Calculated properties

[DFT-r2SCAN] MnAuSn [F-43m], neutral Au vacancy, Au-rich: unrelaxed formation energy = 2.08 eV, change of net moment = -0.3 μB
[DFT-r2SCAN] Li2Pd [P6/mmm], neutral Li vacancy, Li-rich (remark: Another defect let the crystal relax to a form that is 4 meV per atom lower, so the crystal may be unstable, though in a metal so small a gain may come from the sampling of k-points): unrelaxed formation energy = 1.02 eV, change of net moment = 0.0 μB
[DFT-r2SCAN] VRhAs [Pnma], neutral As vacancy, As-rich (remark: ends as Rh on As's site beside a vacancy of Rh): unrelaxed formation energy = 4.05 eV
[DFT-r2SCAN] CsHIF7 [P-1], neutral F vacancy, under F-rich conditions, 2i site with fractional coordinates 0.47, 0.31, 0.66: unrelaxed formation energy = 3.59 eV, change of net moment = 1 μB
[DFT-r2SCAN] GdTa3O9 [C2/m], neutral Ta vacancy, site 8j at 0.03 0.25 0.26, Ta-rich: unrelaxed formation energy = 19.52 eV, change of net moment = 3 μB
[DFT-r2SCAN] FeCo3Al4 [P4/mmm], neutral Al vacancy, 2h site at (0.5, 0.5, 0.14), Al-rich conditions (remark: ends as Co on Al's site beside a vacancy of Co): unrelaxed formation energy = 3.55 eV, change of net moment = 1.8 μB
[DFT-r2SCAN] Al2AsP [P-4m2], neutral P vacancy, P-rich: unrelaxed formation energy = 4.98 eV, change of net moment = 1 μB
[DFT-r2SCAN] YVO2(SeO3)2 [Aem2], neutral O vacancy, O-rich growth conditions, 4c site at fractional coordinates (0.47, 0.25, 0.47) (remark: Another defect let the crystal relax to a form that is 11 meV per atom lower, so the crystal is unstable at 0 K, and these numbers are for the undistorted form): unrelaxed formation energy = 4.10 eV, change of net moment = 2 μB
[r2SCAN+rVV10] Ba3Zn2As4 [C2/m], neutral Zn vacancy, Zn-rich: unrelaxed formation energy = 2.12 eV, change of net moment = 0.0 μB
[r2SCAN+rVV10] monoclinic gallium(II) telluride, neutral Te vacancy, under Te-rich conditions, 4i site with fractional coordinates 0.34, 0, 0.32: unrelaxed formation energy = 3.27 eV, change of net moment = 0.0 μB
[DFT-r2SCAN] ZnBe3O4 [I-42m], neutral Be vacancy, 2b position, fractional coordinates (0, 0, 0.5), beryllium-rich conditions: unrelaxed formation energy = 9.32 eV, change of net moment = 2 μB
[r2SCAN+rVV10] Cs3Re3S4I4 [Fm-3m], neutral Re vacancy, Re-rich: unrelaxed formation energy = 4.77 eV, change of net moment = 1 μB
[DFT-r2SCAN] Ti8Mo2Ir [C2/m], neutral Mo vacancy, Mo-rich (remark: ends as Ti on Mo's site beside a vacancy of Ti): unrelaxed formation energy = 3.43 eV, change of net moment = 0.0 μB
[DFT-r2SCAN] Hf3Cu4Ge2 [P-62m], neutral Cu vacancy, 1a site (0, 0, 0), Cu-rich conditions: unrelaxed formation energy = 1.46 eV, change of net moment = 0.0 μB
[DFT-r2SCAN] Ba7Ir12B12 [R-3m], neutral Ir vacancy, 18h site at (0.13, 0.87, 0.14), Ir-rich conditions: unrelaxed formation energy = 3.20 eV, change of net moment = 0.0 μB
[DFT-r2SCAN] BaFe2OS2 [Pmmn], neutral Fe vacancy, Fe-rich: unrelaxed formation energy = 1.19 eV, change of net moment = 6 μB
[DFT-r2SCAN] Ba2V2O7 (barium pyrovanadate) [P-1], neutral vanadium vacancy, under V-rich conditions, 2i site with fractional coordinates 0.21, 0.95, 0.34: unrelaxed formation energy = 16.60 eV, change of net moment = 1 μB
[DFT-r2SCAN] V7S8 [P-1], neutral vanadium vacancy, 1a site (0, 0, 0), V-rich conditions: unrelaxed formation energy = 1.98 eV, change of net moment = -3.6 μB
[DFT-r2SCAN] Ga7S10 [R32], neutral S vacancy, in the sulfur-rich limit, 9e position at fractional coordinates 0.18, 0, 0.5: unrelaxed formation energy = 2.62 eV, change of net moment = 0.0 μB
[DFT-r2SCAN] BaZrO3 (BZO) [I4/mcm], neutral Ba vacancy, Ba-rich: unrelaxed formation energy = 10.43 eV, change of net moment = 1.9 μB
[DFT-r2SCAN] CaPd2Ge2 [I4/mmm], neutral Ge vacancy, Ge-rich: unrelaxed formation energy = 1.86 eV, change of net moment = 0.0 μB
[DFT-r2SCAN] MgCdS2 [R3m], neutral S vacancy, 3a site (0, 0, 0.88), S-rich conditions: unrelaxed formation energy = 3.92 eV, change of net moment = 0.0 μB
[DFT-r2SCAN] Fr2BeH4 [Pnma], neutral Fr vacancy, Fr-rich growth conditions, 4c site at fractional coordinates (0.01, 0.25, 0.18): unrelaxed formation energy = 4.31 eV, change of net moment = 1 μB
[r2SCAN+rVV10] CuPt-ordered In2AsP [R3m], neutral As vacancy, As-rich: unrelaxed formation energy = 2.94 eV